Simulation summary

PBE gives Co3Ta in Pm-3m, No. 221 (in the unit cell of TaRu3) a density of states N(E) averaged over approximately E_F ± 0.2 eV of 1.021 states/eV per atom, a Fermi velocity averaged over the Fermi surface of 1.946 10⁵ m/s, a near-E_F spin polarization of -91.65 %, an arithmetic mean of the Voigt and Reuss shear moduli of 51.91 GPa, a Hill Young's modulus E_H of 128.7 GPa and an elastic constant C11 of 118.5 GPa.

LDA gives FeB3N4 in P-6m2, No. 187 a density of states N(E) averaged over approximately E_F ± 0.2 eV of 0.177 states/eV per atom.

PBEsol gives Sn3AgAu in C2, No. 5 a density of states N(E) averaged over approximately E_F ± 0.2 eV of 0.369 states/eV per atom.

PBEsol gives Na4Sb3Br3 in Cm, No. 8 a density of states N(E) averaged over approximately E_F ± 0.2 eV of 0.297 states/eV per atom.

WC predicts that NiCoLa2 in R3m, No. 160 (at a pressure of 6 GPa) has a density of states N(E) averaged over approximately E_F ± 0.2 eV of 1.210 states/eV per atom.

PW91 predicts that δ2-molybdenum mononitride (+1.5% uniaxial strain parallel to [1-100]) has a density of states N(E) averaged over approximately E_F ± 0.2 eV of 0.466 states/eV per atom and a Fermi velocity averaged over the Fermi surface of 6.923 10⁵ m/s.

r²SCAN gives PdZrSi2 in P4/mmm, No. 123 a density of states N(E) averaged over approximately E_F ± 0.2 eV of 0.433 states/eV per atom and a Fermi velocity averaged over the Fermi surface of 5.590 10⁵ m/s.

PBEsol predicts that Cu3Ru in P4/mmm, No. 123 (shear strain of +3% between the [110] and [001] directions) has a density of states N(E) averaged over approximately E_F ± 0.2 eV of 0.798 states/eV per atom, a Fermi velocity averaged over the Fermi surface of 4.245 10⁵ m/s, a strain energy of 3.520 meV/atom and a τ_shear of 3.147 GPa.

PBE+D3(BJ) predicts that 1T-platinum(IV) selenide ((0001) plane strained biaxially by +2.4%, remaining dimensions unchanged) has a density of states N(E) averaged over approximately E_F ± 0.2 eV of 0.258 states/eV per atom, a strain energy of 16.34 meV/atom and a mean in-plane stress σ_∥ (positive = tensile) of 5.443 GPa.

PBEsol predicts that VW in Cmmm has a density of states N(E) averaged over approximately E_F ± 0.2 eV of 0.915 states/eV per atom and a Fermi velocity averaged over the Fermi surface of 4.860 10⁵ m/s.

r²SCAN predicts that IrLaGe3 in I4mm, No. 107 ((001) plane strained biaxially by +2%, remaining dimensions unchanged) has a density of states N(E) averaged over approximately E_F ± 0.2 eV of 0.306 states/eV per atom, a strain energy of 11.69 meV/atom and a mean in-plane stress σ_∥ (positive = tensile) of 4.698 GPa.

PBE gives WTaS4 in P-6m2, No. 187 a density of states N(E) averaged over approximately E_F ± 0.2 eV of 0.403 states/eV per atom.